PET-MAD-S 1.6 (machine-learned potential) predicts that Ta2TiN3 (P63/mmc) has a bulk modulus of 281 GPa.